{"formula": "α-cristobalite SiO2(101) with 4.9 Cl per nm²", "case": "etch step (*O)2SiCl2 + HF(g) → (*O)SiCl2F + *OH (HF breaking the Si-O back bond; once the site has reacted with 1 HCl), 1.63 nm² cell", "xc": "HSE06-D3(BJ)//r2SCAN+rVV10 with a CCSD(T) cluster correction", "remark": "not checked against measurements", "adsorption energy before reaction (negative if bound) [eV]": -0.16, "reaction energy (from the separated reactants to the product) [eV]": 0.33}